First-principles data

DFT (PBE) run on GaSi5N8 [P-1], far pair finished: shortest Ga–Ga distance = 3.948 Å